Computed values

RbMgAsBr<sub>3</sub>Cl<sub>3</sub> (#1) | DFT-LDA | calculated E<sub>gap</sub>: 3.13 eV